amorphous MoO3 with 4.1 OH per nm² (a model of molybdenum's native oxide), reaction [C2H5O]* + MoO2Cl2 → Cl* + [C2H5O]MoO2Cl at a full inhibitor layer of ethanol (bound by EtOH + OH* → C2H5O* + H2O; 3.4 per nm²), 1.46 nm² cell, gas at 10 Pa
functional: transition-state theory on ωB97M-V//r²SCAN+rVV10
remark: not checked against measurements; a structure isn't fully relaxed; from a constrained structure, not a true saddle; one patch of a glass that a learned potential made; with estimated vibrations
Arrhenius activation energy of the surface reaction starting from the adsorbed state at 400 °C: 0.42 eV
log10 k_fwd (k_fwd in s⁻¹, adsorbed reactant) at 400 °C: 10.1
base-10 logarithm of the reverse rate coefficient in s⁻¹ at 400 °C: 11.3
log10 of the reactive sticking coefficient at 400 °C: -2.7

amorphous Si3N4 with 4.3 NH2 and 4.3 NH per nm², reaction [C8H17O3P]H* + Ru(EtCp)2 → [C8H17O3P]Ru(EtCp)* + EtCpH (Ru(EtCp)2 = bis(ethylcyclopentadienyl)ruthenium) at a full inhibitor layer of octylphosphonic acid (bound by OctPO3H2 + NH2* → PC8H18O3* + NH3; 4.3 per nm²), less one molecule per cell,, 1.16 nm² cell
functional: optB88-vdW//r²SCAN+rVV10
remark: not checked against measurements; its edge-sharing tetrahedra may be unusually reactive; one patch of a glass that a learned potential made; the reference layer relaxed to a lower form; the slab has a lower form
reaction energy before product desorption, relative to the separated reactants: 0.67 eV

α-cristobalite SiO2(101) with 4.9 OCH3 per nm², Mo(CO)6 adsorbed, 1.63 nm² cell
functional: HSE06-D3(BJ)//r²SCAN+rVV10
remark: not checked against measurements; a lower, reacted state exists
energy of molecular adsorption, with negative values meaning bound: -0.54 eV

clean TiN(100), reaction [C2H3O2]* + RuCpEt(CO)2 → [C2H3O2]Ru(C5H5)Et(CO)* + CO (RuCpEt(CO)2 = dicarbonyl(cyclopentadienyl)(ethyl)ruthenium) at a full inhibitor layer of acetic acid (bound by AcOH → C2H3O2* + ½ H2; 5.6 per nm²), 1.78 nm² cell, gas at 10 Pa
functional: transition-state theory on rev-vdW-DF2//r²SCAN+rVV10
remark: not checked against measurements; from a constrained structure, not a true saddle; the final products' energy is unknown; with estimated vibrations
log₁₀ of the net reaction rate per surface site (s⁻¹) at 150 °C, side reactions ignored: -61.1
log₁₀ of the net reaction rate per surface site (s⁻¹) at 250 °C, side reactions ignored: -49.8
log₁₀ of the net reaction rate per surface site (s⁻¹) at 350 °C, side reactions ignored: -42.1

(2×2) oxygen-covered Ru(0001) surface (¼ ML in threefold hcp sites), HfCl4 adsorbed on a full inhibitor layer of aniline (bound by aniline → C6H6N* + ½ H2; 4.0 per nm²), less one molecule per cell,, 1.76 nm² cell
functional: transition-state theory on r²SCAN+rVV10
remark: not checked against measurements; with estimated vibrations
Arrhenius activation energy for molecular desorption (250 °C): 2.14 eV
log₁₀ of the Arrhenius prefactor for desorption of the intact molecule, in s⁻¹, at 250 °C: 17.3
log10[k_des,mol (s⁻¹)] at 150 °C: -8.3
log10[k_des,mol (s⁻¹)] at 250 °C: -3.4
log10[k_des,mol (s⁻¹)] at 350 °C: -0.1

clean (110) surface of tungsten, H2O adsorbed on a full inhibitor layer of pyrrole (bound by pyrrole → C4H4N* + ½ H2; 4.7 per nm²), 1.48 nm² cell
functional: transition-state theory on optB88-vdW//r²SCAN+rVV10
remark: r2SCAN+rVV10 missed its lab check on layers' densities and losses
Arrhenius activation energy for molecular desorption (250 °C): 0.37 eV
log10[k_des,mol (s⁻¹)] at 150 °C: 10.7
log10[k_des,mol (s⁻¹)] at 250 °C: 11.6
log10[k_des,mol (s⁻¹)] at 350 °C: 12.2
log10[k_des,mol (s⁻¹)] at 450 °C: 12.5

bare Mo(110), reaction MoO2Cl2 → MoO2Cl* + Cl* at a full inhibitor layer of (dimethylamino)dimethyl(3,3,3-trifluoropropyl)silane (bound by SiMe2(C2H4CF3)(NMe2) → SiC7H15NF3* + ½ H2; 2.0 per nm²), 1.54 nm² cell
functional: rev-vdW-DF2//r²SCAN+rVV10
remark: not checked against measurements; other bonds change too; the inhibitors move aside, over an unknown barrier
reaction energy before product desorption, relative to the separated reactants: -4.55 eV

amorphous HfO₂ with 6.7 OH/nm², reaction O-[C4H12NSi]* + Hf(NO3)4 → O-Hf(NO3)3* + [C4H12NSi]NO3 at a full inhibitor layer of bis(dimethylamino)dimethylsilane (bound by SiMe2(NMe2)2 + H* → SiC4H12N* + C2H7N; 1.7 per nm²), 1.19 nm² cell
functional: r²SCAN+rVV10
remark: not checked against measurements; an unconfirmed saddle; one patch of a glass that a learned potential made
transition-state energy relative to the separated reactants: 1.27 eV
reaction barrier from the adsorbed state: 1.91 eV

OH-terminated wz-CoO(0001), 5.7 bridge-bonded OH per nm², a model for cobalt's native oxide, reaction O-[C6H11]* + MoCl5 → O-MoCl4* + [C6H11]Cl* at a full inhibitor layer of 3-hexyne (bound by hexyne + H* → C6H11*; 2.8 per nm²), 1.40 nm² cell
functional: HSE06-D3(BJ)//r²SCAN+rVV10
remark: not checked against measurements; a higher saddle may lie on the way; an unconfirmed saddle; other bonds change too
transition-state energy relative to the separated reactants: 1.65 eV

clean (111) surface of copper, reaction C12H28NSi* → CH2* + C11H26NSi* at a full inhibitor layer of (dimethylamino)dimethyl(octyl)silane (bound by SiMe2(nOct)(NMe2) → SiC12H28N* + ½ H2; 1.3 per nm²), 1.48 nm² cell
functional: transition-state theory on rev-vdW-DF2//r²SCAN+rVV10
remark: r2SCAN+rVV10 missed its lab check on layers' densities and losses; counts from a higher form of the layer; faster ways of decomposing weren't searched; no saddle was found; the product can fall back, so it assumes a further step that takes 1 s; the products may lie far above their lowest places; with estimated vibrations
log₁₀ of the net reaction rate per surface site (s⁻¹) at 150 °C, side reactions ignored: -16.9
log₁₀ of the net reaction rate per surface site (s⁻¹) at 250 °C, side reactions ignored: -13.7
log₁₀ of the net reaction rate per surface site (s⁻¹) at 350 °C, side reactions ignored: -11.5
log₁₀ of the net reaction rate per surface site (s⁻¹) at 450 °C, side reactions ignored: -9.9

bare WC(0001), W termination, reaction [C4H12NSi]* + Hf(NMe2)4 → NMe2* + [C4H12NSi]Hf(NMe2)3* (Hf(NMe2)4 = tetrakis(dimethylamido)hafnium) at a full inhibitor layer of (dimethylamino)trimethylsilane (bound by SiMe3(NMe2) → SiC4H12N* + CH3*; 1.1 per nm²), 0.88 nm² cell
functional: optB88-vdW//r²SCAN+rVV10
remark: not checked against measurements; from a constrained structure, not a true saddle
transition-state energy relative to the separated reactants: 2.43 eV
reaction barrier from the adsorbed state: 3.65 eV

bare a-Al₂O₃, tetrakis(dimethylamido)hafnium adsorbed on a full inhibitor layer of aniline (bound by aniline → C6H6N* + H*; 2.7 per nm²), 1.11 nm² cell
functional: HSE06-D3(BJ)//r²SCAN+rVV10
remark: not checked against measurements; one patch of a glass that a learned potential made
energy of molecular adsorption, with negative values meaning bound: -1.35 eV

amorphous InGaZnO₄ with 6.9 OH/nm², reaction O-H* + Ru(PhEt)(Et-chd) → O-Ru(PhEt)(Et-chd·H)* (Ru(PhEt)(Et-chd) = (1-ethyl-1,4-cyclohexadiene)(ethylbenzene)ruthenium), 1.16 nm² cell, gas at 10 Pa
functional: transition-state theory on r²SCAN+rVV10
remark: this method missed its lab check on sticking probabilities; a lower path may exist; crowded by its periodic images; one patch of a glass that a learned potential made; the product can fall back, so it assumes a further step that takes 1 s; the slab has a lower form
log₁₀ of the net reaction rate per surface site (s⁻¹) at 150 °C, side reactions ignored: -4.9
log₁₀ of the net reaction rate per surface site (s⁻¹) at 250 °C, side reactions ignored: -7.0
log₁₀ of the net reaction rate per surface site (s⁻¹) at 350 °C, side reactions ignored: -8.5
log₁₀ of the net reaction rate per surface site (s⁻¹) at 450 °C, side reactions ignored: -9.6

disordered RuO₂ layer on Ru(0001), with 3.8 OH per nm² (a model of ruthenium's native oxide), reaction [C2H3O2]* + Ru(EtCp)2 → EtCp* + [C2H3O2]Ru(EtCp)* (Ru(EtCp)2 = bis(ethylcyclopentadienyl)ruthenium) at a full inhibitor layer of acetic acid (bound by AcOH + OH* → C2H3O2* + H2O; 3.8 per nm²), less one molecule per cell,, 1.57 nm² cell, gas at 10 Pa
functional: transition-state theory on rev-vdW-DF2//r²SCAN+rVV10
remark: not checked against measurements; from a constrained structure, not a true saddle; its electronic state is in doubt; one patch of a glass that a learned potential made; the reference layer relaxed to a lower form; with estimated vibrations
log10 k_fwd (k_fwd in s⁻¹, adsorbed reactant) at 250 °C: -10.7